Task: estimate the HSE06 result for ruthenium on the titanium site (RuTi) in anatase TiO₂ (I4₁/amd).
Answer: distance from the Ru atom to its nearest neighbour, O (charge +1) 1.92 Å, displacement of the Ru atom from the lattice site (charge +1) 0.00 Å, distance from the Ru atom to its nearest neighbour, O (charge 0) 1.93 Å, displacement of the Ru atom from the lattice site (charge 0) 0.01 Å, distance from the Ru atom to its nearest neighbour, O (charge -1) 1.97 Å and displacement of the Ru atom from the lattice site (charge -1) 0.04 Å